Calculated properties

Calculations on SiHCH3(ads) → SiCH3(ads) + H(ads) on tetragonal MoSi2(110) (Mo/Si termination) with optB88-vdW//rev-vdW-DF2 (remark: the same calculation in rev-vdW-DF2 missed its lab check; no saddle was found on the path; the top lies below the separated reactants or products) yield an energy of the proposed path's top above the adsorbed reactant of 0.05 eV. With r²SCAN+rVV10//rev-vdW-DF2, we obtain for the SiH3–Cl bond-breaking step SiH3Cl* → SiH3* + Cl* on Si-terminated TaSi2(10-12) with 7.9 CH3O nm⁻² preadsorbed (A = 1.53 nm²) (remark: the same calculation in rev-vdW-DF2 missed its lab check on clean surfaces' barriers; the surface itself rearranges; an adsorbed state may be short-lived; it may split as it lands; the layer has a lower arrangement that the search missed; the search may have missed a lower arrangement of the layer; may include a further rebuilding of the surface; no saddle, and the path may rise further) an energy of the proposed path's top above the adsorbed reactant of 0.51 eV. With r²SCAN+rVV10//rev-vdW-DF2, we obtain for Hf(HF)(NH)F2(a) → Hf(NH)F2(a) + HF(a), HfN(100), Hf/N termination (remark: the same calculation in rev-vdW-DF2 missed its lab check; freeing the products takes more than this barrier; no saddle, as the path falls straight to the products; a reactant or product has no intact minimum) an energy of the proposed path's top above the adsorbed reactant of 0.10 eV. Calculations on *AlHCl2 → *AlCl2 + *H over Co(0001) with rev-vdW-DF2 (remark: this method missed its lab check; a bond is so stretched that an adsorbate may be little more than its pieces; no saddle, as the path falls straight to the products; the top lies below the separated reactants or products) yield an energy of the proposed path's top above the adsorbed reactant of -0.07 eV. With RPBE//rev-vdW-DF2, we obtain for the reaction Ir(CH2CHCH2)(CO)3* → Ir(CH2CHCH)(CO)3* + H* on Ir(211) precovered with 7.7 NH per nm² (1.82 nm² cell) (remark: an adsorbed state may be short-lived; it may split as it lands; the barrier may be far too high, as the path may not begin at the reactant's lowest pose; the barrier may be far too high, as the top wasn't joined to the reactant; no saddle, as the path falls straight to the products; further bonds break past the saddle) an energy of the proposed path's top above the adsorbed reactant of 1.22 eV. Calculations on Al(CH3CH(CH2)CH3)(CH3)(ads) → Al(CH3)(ads) + CH3CH(CH2)CH3(ads) on D0₂₃ ZrAl3(110) (Al-terminated) with RPBE//rev-vdW-DF2 (remark: no saddle, as the path falls straight to the products; the top lies below the separated reactants or products) yield an energy of the proposed path's top above the adsorbed reactant of -0.04 eV. Calculations on AlH(CH3)2Cl* → Al(CH3)2Cl* + H* on θ-CuAl2(101) (Al/Cu-terminated) with r²SCAN+rVV10//rev-vdW-DF2 (remark: the same calculation in rev-vdW-DF2 missed its lab check; a bond is so stretched that an adsorbate may be little more than its pieces; no saddle was found on the path) yield an energy of the proposed path's top above the adsorbed reactant of 0.33 eV. Calculations on the elementary step RhCl(PF3)2* → RhCl(PF3)* + PF3* on Rh(111) at an Zn precoverage of 15.9 nm⁻² (A = 1.57 nm²) with rev-vdW-DF2 (remark: this method missed its lab check on clean surfaces' barriers; it may split as it lands; no saddle was found on the path) yield an energy of the proposed path's top above the adsorbed reactant of 1.28 eV. Calculations on the reaction Ni(Me-amd)2* → Ni(Me-amd)* + Me-amd* on Al-terminated Ni2Al3(10-11) (Me-amd: N,N'-dimethylacetamidinate) with rev-vdW-DF2 (remark: this method missed its lab check; no saddle, as the path falls straight to the products) yield an energy of the proposed path's top above the adsorbed reactant of 0.11 eV and an energy of the proposed path's top relative to the gas-phase reactant of -5.31 eV.